According to r²SCAN+rVV10 and r²SCAN, Al2TeSe2 (I41md) (remark: signs depend on the cell's orientation) has a piezoelectric stress coefficient (e15) of -0.08 C/m², a piezoelectric stress coefficient (e31) of -0.11 C/m² and a piezoelectric stress coefficient (e33) of 0.04 C/m².
According to HSE06+SOC, electron carriers in matlockite-type BiOI has a Seebeck coefficient at 600 K (doping 1e+18 per cm³) of -512 μV/K, a Seebeck coefficient at 600 K (doping 1e+19 per cm³) of -314 μV/K, a Seebeck coefficient at 600 K (doping 1e+20 per cm³) of -123 μV/K and a Seebeck coefficient at 600 K (doping 1e+21 per cm³) of -48 μV/K.